Task: estimate the r²SCAN ΔSCF on r²SCAN+rVV10 geometries result for a C atom (in C8H11O2Si; bonded to H and 2 C; one of 5 alike) of the adsorbed product of the step O-H* + SiPh(OMe)3 → O-SiPh(OMe)2* + MeOH on amorphous SiO2 bearing 4.1 OH groups per square nanometer (surface coverage 0.69 nm⁻²) (remark: its lab check passed, but had no case like this; one small patch, and a learned potential made the glass; the surface is metastable, as it has a lower form; the product may have lower forms).
Answer: core-level C 1s binding energy (from the vacuum level of the adsorbate-free surface, calibrated to one measured line) 289.80 eV

Task: estimate the HSE06 ΔSCF on r²SCAN+rVV10 geometries result for a C atom (bonded to 2 H and 2 C) of intact adsorbed (3-aminopropyl)triethoxysilane on hydroxylated monoclinic HfO2(-111), with 2.3 terminal OH and 2.3 bridging OH per nm² (coverage 0.76 per nm²) (remark: its lab check passed, but had no case like this; partly dissociated, with a bond stretched by over 18%; a bond of the surface opens).
Answer: core-level C 1s binding energy (from the vacuum level of the adsorbate-free surface, calibrated to one measured line) 289.84 eV